Calculations on tetragonal CdHg₄Te₅ (I4̄) with HSE06 yield a calculated energy of the lowest unoccupied state relative to the highest occupied state of 0.200 eV.

With r2SCAN, we obtain for Si substituting for P (site 4 of 6) in AlB2P3 (P3m1) (1 in 18) a calculated energy of the lowest unoccupied state relative to the highest occupied state of 0.000 eV.